DFT results

We ran the study of doping limits (r²SCAN, against HSE06's band edges) on monoclinic Sc$_{3}$YO$_{6}$ (P2$_{1}$/m, no. 11) and found that its n-type doping limit below the conduction-band bottom is -0.84 eV and its p-type doping limit above the valence-band top is 0.84 eV.
When trigonal Ga$_{2}$Mg$_{2}$S$_{5}$ (P$\bar{3}$m1, no. 164) is calculated with the study of doping limits (r²SCAN+rVV10, against HSE06's band edges), the n-type doping limit below the conduction-band bottom is 0.48 eV and the p-type doping limit above the valence-band top is 0.57 eV.